Calculated properties

1. Na4LiI5 in Immm, neutral I vacancy (site 3 of 3), 50-atom cell: optPBE-vdW total spin magnetic moment of the cell 1.001 μB, largest atomic spin magnetic moment 0.011 μB